DFT results

1. Mg4CdZnO6 (space group P-3m1), -0.8% uniaxial strain along [0001]: PET-OMat-S (machine-learned potential) energy relative to the unstrained cell 0.525 meV/atom, uniaxial stress, positive in tension -2.002 GPa